Q: What does transition-state theory on r²SCAN+rVV10 give for the reaction [C2H3O2]* + Mo(NMe2)4 → NMe2* + [C2H3O2]Mo(NMe2)3 (Mo(NMe2)4 = tetrakis(dimethylamido)molybdenum) at a full inhibitor layer of acetic acid (bound by AcOH + NH2* → C2H3O2* + NH3; 4.3 per nm²) on amorphous Si3N4 with 4.3 NH2 and 4.3 NH per nm² (1.16 nm² cell, gas at 10 Pa) (remark: not checked against measurements; its edge-sharing tetrahedra may be unusually reactive; one patch of a glass that a learned potential made; the slab has a lower form; with estimated vibrations)?
A: The log10 of the prefactor of the reaction from the adsorbed state in s⁻¹ at 250 °C is 12.0 and the log10(k/s⁻¹) from the adsorbed state at 250 °C is -10.7.

Task: estimate the transition-state theory on r²SCAN+rVV10 result for the reaction benzotriazole → C6H4N3* + H* (by N-H scission, opening one of the surface's Si-O bonds) on model SiOCH: methylated a-SiO2, 2.8 Si-CH3 nm⁻², 1.4 OH nm⁻² (10 Pa gas pressure, 1.45 nm² cell) (remark: this method missed its lab check on sticking probabilities; one patch of a glass that a learned potential made; the slab may have a lower form; with estimated vibrations).
Answer: log10 of the prefactor of the reaction from the adsorbed state in s⁻¹ at 250 °C 11.6 and log10(k/s⁻¹) from the adsorbed state at 250 °C -6.1

Q: What does transition-state theory on r²SCAN+rVV10 give for the reaction [C4H12NSi]* + Ru(tmm)(CO)3 → [C4H12NSi]Ru(tmm)(CO)2* + CO (Ru(tmm)(CO)3 = tricarbonyl(trimethylenemethane)ruthenium) at a full inhibitor layer of bis(dimethylamino)dimethylsilane (bound by SiMe2(NMe2)2 + H* → SiC4H12N* + C2H7N; 1.7 per nm²), less one molecule per cell, on amorphous HfO2 with 6.7 OH/nm² (10 Pa gas pressure, 1.19 nm² cell) (remark: not checked against measurements; an unconfirmed saddle; one patch of a glass that a learned potential made; with estimated vibrations)?
A: The log10 of the prefactor of the reaction from the adsorbed state in s⁻¹ at 250 °C is 13.1 and the log10(k/s⁻¹) from the adsorbed state at 250 °C is -11.8.

Task: estimate the transition-state theory on r²SCAN+rVV10 result for the reaction HfCp(NMe2)3 → Hf(C5H5)(NMe2)2* + NMe2* (HfCp(NMe2)3 = (cyclopentadienyl)tris(dimethylamido)hafnium) on bare W(110) (1.13 nm² cell, gas at 10 Pa) (remark: this method missed its lab check on sticking probabilities; crowded by its periodic images; the adsorbed molecule has a nearly broken bond; with estimated vibrations).
Answer: log10 of the prefactor of the reaction from the adsorbed state in s⁻¹ at 250 °C 10.8 and log10(k/s⁻¹) from the adsorbed state at 250 °C -1.4

Q: What does transition-state theory on r²SCAN+rVV10 give for the reaction [C4H9S]* + Hf(OiPr)4 → OiPr* + [C4H9S]Hf(OiPr)3* (Hf(OiPr)4 = tetraisopropoxohafnium) at a full inhibitor layer of butanethiol (bound by BuSH → C4H9S* + ½ H2; 6.1 per nm²) on clean Cu(111) surface (10 Pa gas pressure, 1.48 nm² cell) (remark: not checked against measurements; a higher saddle may lie on the way; a surface atom is drawn up, over an unknown barrier; an inhibitor lifts off the surface, over an unknown barrier; an unconfirmed saddle; with estimated vibrations)?
A: The log10 of the prefactor of the reaction from the adsorbed state in s⁻¹ at 250 °C is 11.9 and the log10(k/s⁻¹) from the adsorbed state at 250 °C is -18.6.

Task: estimate the transition-state theory on r²SCAN+rVV10 result for the reaction [C6H15O3Si]* + HfCp(NMe2)3 → NMe2* + [C6H15O3Si]Hf(C5H5)(NMe2)2* (HfCp(NMe2)3 = (cyclopentadienyl)tris(dimethylamido)hafnium) at a full inhibitor layer of trimethoxy(propyl)silane (bound by Si(nPr)(OMe)3 → SiC6H15O3* + ½ H2; 1.9 per nm²) on clean Ru(0001) surface (10 Pa gas pressure, 1.57 nm² cell) (remark: not checked against measurements; an unconfirmed saddle; with estimated vibrations).
Answer: log10 of the prefactor of the reaction from the adsorbed state in s⁻¹ at 250 °C 8.4 and log10(k/s⁻¹) from the adsorbed state at 250 °C -13.8

Task: estimate the transition-state theory on r²SCAN+rVV10 result for the reaction O-[C3H9Si]* + Hf(NMe2)4 → O-Hf(NMe2)3* + [C3H9Si]NMe2 (Hf(NMe2)4 = tetrakis(dimethylamido)hafnium) at a full inhibitor layer of (dimethylamino)trimethylsilane (bound by SiMe3(NMe2) + H* → SiC3H9* + C2H7N; 2.7 per nm²), less one molecule per cell, on amorphous Al2O3 with 7.2 OH/nm² (10 Pa gas pressure, 1.11 nm² cell) (remark: not checked against measurements; one patch of a glass that a learned potential made; the slab has a lower form; with estimated vibrations).
Answer: log10 of the prefactor of the reaction from the adsorbed state in s⁻¹ at 250 °C 8.6 and log10(k/s⁻¹) from the adsorbed state at 250 °C -2.4

Task: estimate the transition-state theory on r²SCAN+rVV10 result for the reaction [C5H4N]* + Mo(NtBu)2(NMe2)2 → NMe2* + [C5H4N]Mo(NtBu)2(NMe2)* (Mo(NtBu)2(NMe2)2 = bis(tert-butylimido)bis(dimethylamido)molybdenum) at a full inhibitor layer of pyridine (bound by pyridine → C5H4N* + ½ H2; 4.6 per nm²) on clean Mo(110) surface (10 Pa gas pressure, 1.54 nm² cell) (remark: not checked against measurements; from a constrained structure, not a true saddle; with estimated vibrations).
Answer: log10 of the prefactor of the reaction from the adsorbed state in s⁻¹ at 250 °C 9.5 and log10(k/s⁻¹) from the adsorbed state at 250 °C -38.3

Q: What does transition-state theory on r²SCAN+rVV10 give for the reaction aniline → NHPh* + H* (by N-H scission) on hydroxylated monoclinic ZrO2(-111), with 4.5 bridging OH per nm² (1.33 nm² cell, gas at 10 Pa) (remark: this method missed its lab check on sticking probabilities; includes a rearrangement of the surface; with estimated vibrations)?
A: The log10 of the prefactor of the reaction from the adsorbed state in s⁻¹ at 250 °C is 12.4 and the log10(k/s⁻¹) from the adsorbed state at 250 °C is 5.2.

Q: What does transition-state theory on r²SCAN+rVV10 give for the reaction [C6H6N]* + MoOF4 → F* + [C6H6N]MoOF3* at a full inhibitor layer of aniline (bound by aniline → C6H6N* + ½ H2; 4.5 per nm²) on clean TiN(100) (10 Pa gas pressure, 1.78 nm² cell) (remark: not checked against measurements; from a constrained structure, not a true saddle; the adsorbed precursor is ionized, so this holds only at about one per cell; the top may be a constrained point on the way into the layer; with estimated vibrations)?
A: The log10 of the prefactor of the reaction from the adsorbed state in s⁻¹ at 400 °C is 12.2 and the log10(k/s⁻¹) from the adsorbed state at 400 °C is 1.2.